With HSE06 hybrid DFT, we obtain for a near-interface Si dangling bond with three C back-bonds at nitrided SiO2 on polar-face 4H-SiC (0.7 Å into the 4H-SiC from interface 1, the Si face, (0001), of 4H-SiC against nitrided SiO2, total charge +1, reaction: Si-H → bare Si + H on a nearby anion) (remark: one path at one site in one model; this method missed its lab check) an energy of the transition state relative to the neutral passivated site alone and a hole at the valence edge of 4H-SiC of 1.36 eV and an energy of the final state relative to the neutral passivated site alone and a hole at the valence edge of 4H-SiC of 0.39 eV.